Calculated properties

Calculations on the reaction P (adatom) + As (top layer) → P (top layer) + As (adatom) (an adatom's exchange into the top layer) on clean InAs (110) facet (1.57 nm² cell) with r2SCAN+rVV10 yield a zero-point correction to the activation barrier of 0.00 eV and a zero-point correction to the reaction energy of 0.00 eV. With r²SCAN, we obtain for an O atom (bonded to 1 In, 1 Ga and 1 Zn; 2.89 Å from the defect) at interstitial H (charge -1; as H on metal; nearest metals In at 1.9 Å, In at 1.9 Å, Zn at 3.5 Å, Zn at 3.5 Å and In at 3.6 Å) in amorphous In-Ga-Zn oxide (In:Ga:Zn = 4:2:3) (remark: not checked against measurements; a learned potential made the glass; usually not the lowest form at this charge; includes a lasting rearrangement of the glass; without the cell's charged background, about 0.2 eV higher per unit of positive charge; with the core hole its sign may differ) an initial-state O 1s binding-energy shift (relative to its element's mean in the defect-free film) of 0.06 eV and an initial-state O 1s binding-energy shift (relative to the same atom without the defect) of -0.02 eV. With scalar-relativistic LDA, we obtain for a single gas-phase pair of neutral V and Hg atoms (lowest electronic state found, relative to the separate atoms) (remark: not checked against measurements) an interaction energy (0.7 Å apart) of 741.9 eV, an interaction energy (0.8 Å apart) of 434.9 eV, an interaction energy (0.9 Å apart) of 265.7 eV, an interaction energy (1 Å apart) of 167.4 eV, an interaction energy (1.1 Å apart) of 107.7 eV and an interaction energy (1.2 Å apart) of 70.66 eV. Calculations on Mn on Ga's site next to a vacancy of Ga in wurtzite GaN in P63mc (net spin 4 μB at charge +1 and 5 μB at charge 0) with HSE (remark: the spin is unsure) yield a transition level above valence band (+1/0) of 0.97 eV and a transition level below conduction band (+1/0) of 2.25 eV. With ωB97M-V//ωB97X-D3(BJ), we obtain for the gas-phase dissociation GeMe(OH)⁻ → Ge(OH)⁻ + CH3 (remark: not checked against measurements) a dissociation energy at 0 K of 2.48 eV. Calculations on an ordered monolayer of the amine C8H19N (R-NH2 → RNH2*, R = octyl) on clean W(110) (3.54 molecules per nm², 1 per cell) with r2SCAN+rVV10 on rev-vdW-DF2 geometries (remark: this kind of calculation missed its lab check; such changes were mostly too negative) yield a change in work function on coating of -2.63 eV. With HSE06 on r2SCAN geometries, we obtain for an O atom (neighbours Ga at 1.83 Å (which has 4 O), Zn at 1.91 Å (4 O), Ga at 1.91 Å (4 O); 2.11 Å from the defect) at an O vacancy (charge +1; the missing O was bonded to 2 Ga and 1 Zn; nearest metals Ga at 1.6 Å, Ga at 1.7 Å, Zn at 2.2 Å, Ga at 2.9 Å and Ga at 3.2 Å) in gallium zinc oxide (amorphous, 5 Ga per 1 Zn) (remark: a learned potential made the glass; this form is never the stable one in HSE06) a net s spin on the atom (in its PAW sphere) of 0.010 electrons and a net p spin on the atom (in its PAW sphere) of 0.039 electrons. With PBE0-D3(BJ)//ωB97X-D3(BJ), we obtain for gaseous FeCpH (name: (cyclopentadienyl)hydridoiron) (remark: not checked against measurements) a vertical ionization energy of 8.03 eV, an adiabatic ionization energy (the cation is rearranged) of 7.71 eV, a vertical electron affinity of 0.56 eV, an adiabatic electron affinity of 0.63 eV and an anion vertical detachment energy of 0.62 eV.